Calculated properties

formula & case & theory & remark & q_O (IAO, ground state) [e] \\
\hline
HfO₂/SiO₂ bilayer on (110) silicon & O atom (bonded to 3 Hf at 2.01 to 2.04 Å; 2.2 Å from the defect's centre; 1.3 Å into the amorphous HfO2 from the SiO2/HfO2 interface nearest the channel's upper face) at an O vacancy (charge 0; 0.6 Å into the amorphous SiO2 from the SiO2/HfO2 interface nearest the channel's upper face) in a stack & HSE06 & one small model of the interface & -0.71 \\